OH⁻-induced Ge–Ge cleavage of GeH(GeH3)2-GeH3 in water (cluster model for Ge), 3 further explicit waters, etchant at 1 mol/L, direct path with no adduct by ωB97M-V/SMD//B3LYP-D4 (remark: this method missed its lab check; no saddle was found, so a constrained structure stands in for it; in ωB97M-V/SMD it lies below a neighboring minimum, so is no barrier from that side) => free energy of TS1 (forming Ge-O, breaking Ge-Ge) relative to isolated reactants at 25 °C 85.5 kJ mol⁻¹
reaction of the F⁻ anion with Si(OSiH3)2(OCH3)–OSiH3 (model compound for SiO2) that cleaves the Si–O linkage in water, 3 further explicit waters, etchant at 1 mol/L, associative path by ωB97M-V/C-PCM//B3LYP-D4 (remark: this method missed its lab check; in ωB97M-V/SMD it lies below a neighboring minimum, so is no barrier from that side) => ΔG of TS1 for Si-F bond formation at 25 °C with respect to the separate reactants 38.3 kJ mol⁻¹
silicon–bromine bond hydrolysis in SiH3-Br by liquid water, 3 further explicit waters, in pure water, associative path by ωB97M-V/C-PCM//B3LYP-D4 (remark: this method missed its lab check; no saddle was found, so a constrained structure stands in for it; in ωB97M-V/SMD it lies below a neighboring minimum, so is no barrier from that side) => ΔG of TS1 for Si-O bond formation at 25 °C with respect to the separate reactants 21.7 kJ mol⁻¹
Si(SiH3)3-Br + HF2⁻ (Si-Br cleavage in water, cluster model of halogen-etched Si), 3 further explicit waters, etchant at 1 mol/L, associative path by r2SCAN-D4/SMD//B3LYP-D4 (remark: this method missed its lab check; no saddle was found, so a constrained structure stands in for it) => ΔG of TS1 for Si-F bond formation at 25 °C with respect to the separate reactants 29.3 kJ mol⁻¹, ΔG of TS2 vs. separated reactants (Si–Br cleavage, 25 °C) 38.3 kJ mol⁻¹